Calculated properties

We ran r2SCAN on FrCuScF₆ (space group Imma) and found that its hole mass parallel to the c-axis is 5.1 mₑ, its mh* (∥ b) is 11 mₑ and its a-axis hole effective mass is 12 mₑ.
We ran r2SCAN+U on Li2FeF6 (space group P42/mnm) and found that its m* of holes parallel to the (001) plane is 18 mₑ.
When La₃AgSnSe₇ (space group P6₃) is calculated with r2SCAN+rVV10, the m* of holes parallel to the (001) plane is 1.6 mₑ and the hole mass parallel to the c-axis is 0.48 mₑ.
When Sr₂YFe₃O₈ (space group P4/mmm) is calculated with r2SCAN+U, the m* of holes parallel to the (001) plane is 0.45 mₑ.
When KCuSeBr6 (space group C2) is calculated with r2SCAN+rVV10, the a-axis hole effective mass is 9.6 mₑ, the mh* (∥ b) is 9.9 mₑ and the hole effective mass perpendicular to the ab plane is 25 mₑ.
When K3P (space group P63/mmc) is calculated with r2SCAN+rVV10, the m* of holes parallel to the (001) plane is 4.0 mₑ and the hole mass parallel to the c-axis is 3.7 mₑ.
When C10H8AgClN2 (space group C2/c) is calculated with r2SCAN+rVV10, the hole mass parallel to the c-axis is 0.78 mₑ and the mh* (⊥ bc plane) is 19 mₑ.
We ran r2SCAN+rVV10 on C₆H₁₁Cl₂N₃O₁₀ (space group P1̄) and found that its hole eff. mass (24° from a) is 42 mₑ.
We ran r2SCAN on Gd₃YO₆ (space group R3̄) and found that its m* of holes parallel to the (001) plane is 8.1 mₑ and its hole mass parallel to the c-axis is 28 mₑ.
When Rb3NaAg2Bi2 (space group Pm) is calculated with r2SCAN+rVV10, the hole effective mass mh* at 3° from the (001) normal is 1.6 mₑ, the mh* (∥ b) is 2.6 mₑ and the hole eff. mass (3° from a) is 5.2 mₑ.
We ran r2SCAN+U+rVV10 on In₂GaTiBr₆ (space group P1̄) and found that its hole eff. mass (15° from a) is 0.90 mₑ, its hole effective mass along a direction 21° from [11̄0] is 1.9 mₑ and its hole effective mass mh* at 9° from the (001) normal is 4.2 mₑ.
When MnInGaO₄ (space group Imma) is calculated with r2SCAN+U, the mh* (∥ b) is 1.1 mₑ and the a-axis hole effective mass is 1.5 mₑ.
When Dy2SnS5 (space group Pbam) is calculated with r2SCAN, the a-axis hole effective mass is 0.59 mₑ, the mh* (∥ b) is 1.6 mₑ and the hole mass parallel to the c-axis is 1.8 mₑ.
We ran r2SCAN+rVV10 on C12H12BN8O4PbRe (space group P-1) and found that its hole eff. mass (2° from a) is 2.5 mₑ and its effective hole mass at 13 degrees from the direction perpendicular to the a–c plane is 15 mₑ.
When Ba₂YHO₃ (space group P4/nmm) is calculated with r2SCAN, the m* of holes parallel to the (001) plane is 3.2 mₑ and the hole mass parallel to the c-axis is 2.5 mₑ.
We ran r2SCAN+rVV10 on Rb₃PaU₃Te₈ (space group R3̄m) and found that its m* of holes parallel to the (001) plane is 0.76 mₑ and its hole mass parallel to the c-axis is 27 mₑ.
We ran r2SCAN+rVV10 on C₁₅H₁₄BrNO₂ (space group P1̄) and found that its hole eff. mass (6° from a) is 2.6 mₑ and its hole effective mass at 10° from the c axis is 8.2 mₑ.
When Rb₂AuBr (space group Cmcm) is calculated with r2SCAN+rVV10, the a-axis hole effective mass is 0.48 mₑ and the hole mass parallel to the c-axis is 0.88 mₑ.
When RhAsP (space group P2₁) is calculated with r2SCAN, the hole eff. mass (9° from bc-plane normal) is 0.27 mₑ, the mh* (∥ b) is 0.56 mₑ and the hole effective mass at 9° from the c axis is 0.60 mₑ.
We ran r2SCAN on KGaGeO₄ (space group P31c) and found that its m* of holes parallel to the (001) plane is 13 mₑ and its hole mass parallel to the c-axis is 1.9 mₑ.
We ran r2SCAN+U on Bi₂MnCrO₆ (space group P1) and found that its hole effective mass mh* at 13° from the (001) normal is 1.8 mₑ, its hole effective mass along a direction 23° from [110] is 2.8 mₑ and its hole effective mass along a direction 18° from [11̄0] is 3.5 mₑ.
We ran r2SCAN+rVV10 on Ag₃(AsF₆)I₂ (space group C2/m) and found that its hole mass parallel to the c-axis is 0.42 mₑ, its mh* (∥ b) is 0.99 mₑ and its a-axis hole effective mass is 2.5 mₑ.
When Ba2S3 (space group Cm) is calculated with r2SCAN+rVV10, the hole eff. mass (2° from bc-plane normal) is 1.0 mₑ, the hole effective mass at 2° from the c axis is 1.6 mₑ and the mh* (∥ b) is 1.7 mₑ.
When RaNiIO₆ (space group P312) is calculated with r2SCAN, the m* of holes parallel to the (001) plane is 4.6 mₑ and the hole mass parallel to the c-axis is 11 mₑ.